Computed values

At the r²SCAN+rVV10 level, CrInS₃ (Cmc2₁, No. 36) shows a hole mass (harmonic mean over directions) of 0.657 m_e and a largest spin moment on one atom of 2.929 μB.
According to TASK, AgK₂Fr₃SbP (R3m, No. 160) (remark: doubtful) has a hole mass (harmonic mean over directions) of 1.631 m_e.